Task: estimate the GGA-PBEsol result for molybdenum incorporated on the niobium sublattice (site 1 of 3) in Nb-Ru compound Nb5Ru (C2/m, monoclinic) (1 out of 20).
Answer: N(E) within ~0.4 eV of EF 0.790 states/eV per atom

Task: estimate the WC result for Pt substituting for Ru (site 4 of 4) in Ta3NbRu4 (P4/mmm) (12.5% Pt).
Answer: N(E) within ~0.4 eV of EF 0.854 states/eV per atom

Task: estimate the GGA-PBEsol result for a (1 0 0) slab of IrBiSb (iridium bismuth antimonide) (P2_1/c, monoclinic) (slab thickness = 12.2 Å).
Answer: surface energy γ 0.94 J/m^2

Q: What does HSE06+D3 give for a 2D form of TiBr2 (titanium bromide) (C2/m, monoclinic) (1L nanosheet)?
A: The computed electronic band gap is 0.72 eV.

Q: What does r2SCAN meta-GGA give for Cd substituting for Ni in InNiO3 (R3c) (1 in 8) (remark: doubtful)?
A: The net spin magnetisation per cell is 6 μB.

Experiment gives Zn2TiO4 (Fd-3m) an optical gap of 3.44 eV (cubic inverse spinel, direct Tauc plot, phase assigned within multiphase powder, diffuse reflectance Tauc plot).
Task: estimate the HISS result for Zn2TiO4 (zinc titanium oxide) (Fd-3m, cubic).
Answer: computed largest energy gap near the Fermi level 6.098 eV and computed E_LUMO − E_HOMO 6.098 eV

Q: What does N12 give for lithium incorporated on the copper sublattice (site 2 of 5) in Ni-Ag-Cu compound NiAg2Cu5 (R3m, rhombohedral) (20% Li doping)?
A: The N(E) within ~0.4 eV of EF is 0.442 states/eV per atom, the net spin magnetisation per cell is 0.002 μB and the highest spin moment of any atom is 0.002 μB.

Q: What does r2SCAN meta-GGA give for La4Br5Cl (C2/m, monoclinic)?
A: The cell parameter a is 18.70 Å, the unit-cell parameter b is 4.072 Å and the lattice constant c is 8.667 Å.

Task: estimate the BLYP result for a (1 1 0) slab of Y-Ir-Ni compound Y2IrNi (Fm-3m, cubic) (slab thickness = 4.8 Å).
Answer: computed electronic band gap 0.00 eV

Q: What does HSE06 hybrid DFT give for Ge substituting for Bi in YBiO3 (C2/c) (1 in 8)?
A: The cell parameter a is 10.43 Å, the unit-cell parameter b is 6.266 Å, the lattice constant c is 10.63 Å, the avg. dopant–NN distance (3 neighbors) is 1.803 Å and the per-atom volume change ΔV/V0 is -0.002 %.

Task: estimate the DFT-LDA result for a neutral vacancy on the tin sublattice in Ag2SnSbTe4 (P2/m, monoclinic) (32-atom supercell).
Answer: N(E) within ~0.4 eV of EF 0.449 states/eV per atom

Q: What does TASK give for the (100) surface of GaAl2As3 (Pmn21) (8.0 Å film)?
A: The IP is 5.60 eV.

Task: estimate the HSE06 hybrid DFT result for the (100) surface of KHBr2 (I4/mcm) (3.6 Å film).
Answer: conduction band minimum below the vacuum level 1.74 eV

Q: What does GGA-PBEsol give for iridium incorporated on the cobalt sublattice (8-fold site) in Co4Ga3Ge (cobalt gallium germanide) (P4/mmm, tetragonal) (1 out of 16)?
A: The substitutional energy is -0.03 eV.

Task: estimate the DD-PBE0 result for Se substituting for Te (site 1 of 3) in MgCd5Te6 (P-4m2) (1 in 12).
Answer: computed largest energy gap near the Fermi level 1.616 eV and computed E_LUMO − E_HOMO 1.616 eV

Task: estimate the r2SCANh result for Sc2NbVO8 (scandium niobium vanadium oxide) (Amm2, orthorhombic) (remark: doubtful: it includes the strain energy of another functional's geometry).
Answer: energy relative to the composition-weighted average of ScVO4 and ScNbO4 in their Cmcm forms 7.190 meV per atom

Task: estimate the HISS+SOC result for a (11-20) slab of CaLa2ZrO6 (calcium lanthanum zirconium oxide) (R-3, rhombohedral) (slab thickness = 6.0 Å).
Answer: conduction band minimum below the vacuum level 1.43 eV

Task: estimate the r2SCAN+D3(BJ) result for a 2D form of Re2SSe2Te (P-1, triclinic) (layer count 2).
Answer: energy of cleavage 0.43 J/m^2

Q: What does MS-PBEl give for Mg6Ga2N (magnesium gallium nitride) (Fm-3m, cubic)?
A: The N(E) within ~0.2 eV of EF is 0.427 states/eV per atom.

Q: What does GGA-PBEsol give for Si substituting for Nb in L12 NbRu3 (Pm-3m) (12.5% Si)?
A: The N(E) within ~0.4 eV of EF is 1.079 states/eV per atom.

Q: What does HSE06 hybrid DFT give for beryllium incorporated on the copper sublattice in L10 AuCu (1 out of 16)?
A: The N(E) within ~0.4 eV of EF is 0.241 states/eV per atom.

Task: estimate the MACE-MPA-0 (machine-learned potential) result for the Ni-Cu-Al compound NiCuAl (I4mm, tetragonal) (remark: without LO-TO splitting).
Answer: highest optical phonon frequency at Γ 291 cm^-1

Task: estimate the HSE12s result for a (1 1 0) slab of Ni-Ga-Al compound Ni5Ga4Al (P4/mmm, tetragonal) (slab thickness = 8.2 Å) (remark: doubtful).
Answer: N(E) within ~0.2 eV of EF 0.383 states/eV per atom

Q: What does GGA-PBEsol give for the Au-Cu-Zn compound AuCu2Zn (I-4m2, tetragonal) (remark: without LO-TO splitting)?
A: The highest optical phonon frequency at Γ is 205 cm^-1.